Calculated properties

At the PBE+D3(BJ) level, trigonal ReMoSe2S2 (P3m1) shows a formation energy per atom of -0.55 eV per atom.